Calculations on the (100) surface of In3B2PAs4 [Imm2] (5.7 Å film) with DFT-HSE06 yield a DOS within ~0.2 eV of E_F of 0.096 states/eV per atom.
Calculations on a (10-10) slab of Hf2AlB6 (hafnium aluminum boride) (about 9 Å thick ({11-20} on the underlying hexagonal axes), with Zr for the outermost Hf) with HSEsol+SOC (remark: doubtful) yield a DOS within ~0.2 eV of E_F of 0.267 states/eV per atom.
With DFT-HSE06, we obtain for V2CoNi2Si4 (vanadium cobalt nickel silicide) [P3m1, No. 156] a DOS within ~0.2 eV of E_F of 0.272 states/eV per atom, a spin polarization near the Fermi level of -63.22 % and a maximum spin magnetic moment on a single atom of 1.082 μ_B.
Calculations on intermetallic YbCdSn(10-10) surface [P-62m, No. 189] (19.4 Å film) with DFT-PBEsol (remark: doubtful) yield a DOS within ~0.2 eV of E_F of 2.618 states/eV per atom.
With DFT-PBEsol, we obtain for the (100) surface of LaSnO (lanthanum tin oxide) [P4/nmm, No. 129] (6.1 Å film) a DOS within ~0.2 eV of E_F of 0.189 states/eV per atom.
With DFT-HSE06, we obtain for the (110) surface of Hf2InB2 (hafnium indium boride) [Cmmm, No. 65] (6.1 Å film) a DOS within ~0.2 eV of E_F of 0.344 states/eV per atom.
With HISS, we obtain for Mn3B4 (manganese boride) [Immm, No. 71] a DOS within ~0.2 eV of E_F of 0.178 states/eV per atom, a spin polarization near the Fermi level of -4.63 % and a maximum spin magnetic moment on a single atom of 3.437 μ_B. In experiments on it, the ordered moment is 0.44 μB (orthorhombic, for Mn, 4.2 K, Mn II site).
Calculations on the (100) surface of YNbSi (yttrium niobium silicide) [P4/nmm, No. 129] (5.9 Å film) with DFT (LDA) yield a DOS within ~0.2 eV of E_F of 1.178 states/eV per atom.
Calculations on PTeY2(11-20) surface [R-3m, No. 166] (6.1 Å film) with DFT-r2SCAN (remark: doubtful) yield a DOS within ~0.2 eV of E_F of 0.372 states/eV per atom.
With DFT-r2SCAN, we obtain for intermetallic Au3Al2(0001) surface [R-3m, No. 166] (10.3 Å film) a DOS within ~0.2 eV of E_F of 0.273 states/eV per atom.
Calculations on intermetallic Zr2TiGa2 [P4/mbm, No. 127] with DFT-PBEsol yield a DOS within ~0.2 eV of E_F of 1.094 states/eV per atom, a spin polarization near the Fermi level of 1.41 %, a G_Hill of 77.93 GPa, a Young's modulus E in the Hill approximation of 193.1 GPa, an elastic stiffness c11 of 216.7 GPa and an elastic stiffness c12 of 71.52 GPa.
With TASK, we obtain for intermetallic Ni2Ga2Al(11-20) surface [P-3m1, No. 164] (4.0 Å film) a DOS within ~0.2 eV of E_F of 0.586 states/eV per atom.
Calculations on the (100) surface of Y5AuSe4 (yttrium gold selenide) [I4/m, No. 87] (18.1 Å film) with N12 yield a DOS within ~0.2 eV of E_F of 0.508 states/eV per atom.
Calculations on intermetallic FeCoPtNi(11-20) surface [R3m, No. 160] (7.8 Å film) with DFT-PBEsol yield a DOS within ~0.2 eV of E_F of 1.224 states/eV per atom, a spin polarization near the Fermi level of -67.23 % and a maximum spin magnetic moment on a single atom of 2.994 μ_B.
With DFT-PBEsol, we obtain for YScSi (yttrium scandium silicide) [I4/mmm, No. 139] a DOS within ~0.2 eV of E_F of 1.300 states/eV per atom, a G_Hill of 49.93 GPa, a Young's modulus E in the Hill approximation of 123.2 GPa, an elastic stiffness c11 of 120.8 GPa, an elastic stiffness c12 of 55.86 GPa and an elastic stiffness c13 of 39.37 GPa.
With DFT-HSE06, we obtain for NbW [P4/nmm] a DOS within ~0.2 eV of E_F of 0.522 states/eV per atom and a mean Fermi velocity ⟨v_F⟩ of 8.236 10⁵ m/s.
Calculations on a sheet of Bi3S4 [R-3m] (1 layer) with DFT-r2SCAN yield a DOS within ~0.2 eV of E_F of 0.311 states/eV per atom.
Calculations on intermetallic Y2CuGa [P4/mmm, No. 123] with DFT (LDA) yield a DOS within ~0.2 eV of E_F of 0.764 states/eV per atom and a mean Fermi velocity ⟨v_F⟩ of 3.070 10⁵ m/s.
Calculations on a two-dimensional crystal of Hf3S2SeTe3 [P31m, No. 157] (3 layers) with TM yield a DOS within ~0.2 eV of E_F of 0.168 states/eV per atom.
With DFT-r2SCAN, we obtain for YCuP [P-6m2] a DOS within ~0.2 eV of E_F of 0.425 states/eV per atom and a mean Fermi velocity ⟨v_F⟩ of 4.736 10⁵ m/s.
With DFT-r2SCAN, we obtain for intermetallic NiFe(100) surface [P4/nmm, No. 129] (6.1 Å film) a DOS within ~0.2 eV of E_F of 0.799 states/eV per atom, a spin polarization near the Fermi level of -68.86 % and a maximum spin magnetic moment on a single atom of 3.078 μ_B.
With HSE12s, we obtain for intermetallic FePd2Zn(110) surface [P4/mmm, No. 123] (7.8 Å film) a DOS within ~0.2 eV of E_F of 0.238 states/eV per atom, a spin polarization near the Fermi level of -38.01 % and a maximum spin magnetic moment on a single atom of 3.615 μ_B.
Calculations on trinickel boride(110) surface [I-4, No. 82] (11.8 Å film) with DFT (LDA) yield a DOS within ~0.2 eV of E_F of 0.798 states/eV per atom.
With DFT-r2SCAN, we obtain for intermetallic NbCuAl(100) surface [I4mm, No. 107] (4.3 Å film) a DOS within ~0.2 eV of E_F of 0.511 states/eV per atom.
With optPBE-vdW, we obtain for Ta3Ge2 [P4/mbm] a DOS within ~0.2 eV of E_F of 0.551 states/eV per atom.
Calculations on intermetallic Ir8Ni [I4/mmm, No. 139] with DFT-r2SCAN yield a DOS within ~0.2 eV of E_F of 1.073 states/eV per atom.
With DFT (LDA), we obtain for a two-dimensional crystal of MoS2TaTe2 [Pm, No. 6] (2 layers) a DOS within ~0.2 eV of E_F of 0.646 states/eV per atom.
With DFT-HSE06, we obtain for hcp tin(11-20) surface [P63/mmc, No. 194] (10.1 Å film) (remark: doubtful) a DOS within ~0.2 eV of E_F of 0.507 states/eV per atom.
Calculations on intermetallic Pt5Pd(110) surface [P4/mmm, No. 123] (7.8 Å film) with DFT-PBEsol yield a DOS within ~0.2 eV of E_F of 1.759 states/eV per atom.
With WC, we obtain for intermetallic Nb2Ru3Al(110) surface [P4/mmm, No. 123] (6.6 Å film) (remark: doubtful) a DOS within ~0.2 eV of E_F of 0.671 states/eV per atom.
With DFT-HSE06, we obtain for intermetallic LaY4Al2(10-11) surface [R-3m, No. 166] (9.0 Å film) a DOS within ~0.2 eV of E_F of 0.849 states/eV per atom.
With HSE03, we obtain for intermetallic Ti2WRh [P4/mmm, No. 123] a DOS within ~0.2 eV of E_F of 0.484 states/eV per atom and a mean Fermi velocity ⟨v_F⟩ of 4.827 10⁵ m/s.